BEEF-vdW predicts that VAg₃Se₄ (Imm2, No. 44) has a magnetic moment per atom of 0.06 μB/atom.
r²SCAN gives Ag₃Co₆Ru (P3m1, No. 156) a magnetic moment per atom of 1.07 μB/atom.
MS-PBEl gives Ni₄PdCo₂Pt (Pmmm, No. 47) (under uniaxial strain of +0.5% in the [100] direction) (remark: doubtful: the cells may be in different spin or electronic states, so their differences needn't come from the stated change) a magnetic moment per atom of 0.96 μB/atom.
GGA-PBEsol predicts that Co₂Ni₃ (Cmmm, No. 65) has a magnetic moment per atom of 1.06 μB/atom.
HSE predicts that Cu₂MnSO₆ (R3, No. 146) (remark: doubtful) has a magnetic moment per atom of 0.30 μB/atom.
rVV10 gives Sn2VMo2S10 (P-3m1) a magnetic moment per atom of 0.07 μB/atom.
r²SCAN predicts that MnCo3Ga2 (P-3m1) (+2.4% uniaxial strain along [1-100], other dimensions held) has a magnetic moment per atom of 0.82 μB/atom.
OFR2 gives CoMn₂Si₃ (Cmmm, No. 65) (under uniaxial strain of +4.5% in the [100] direction) a magnetic moment per atom of 0.00 μB/atom.
DFT-LDA predicts that PtCo₂ (C2/m, No. 12) (ferromagnetic) has a magnetic moment per atom of 1.22 μB/atom.
GGA-PBEsol gives FeLuNO (P4/mmm, No. 123) (AFM ↑↑↓↓) a magnetic moment per atom of 0.00 μB/atom.
SOGGA predicts that ScCr2Ge2 (I4/mmm) (-1.5% biaxial strain in the (001) plane, other dimensions held) has a magnetic moment per atom of 0.00 μB/atom.
r²SCAN predicts that GaCoRuNb (F-43m, No. 216) (constrained to the NbRuCoAl lattice) has a magnetic moment per atom of 0.25 μB/atom.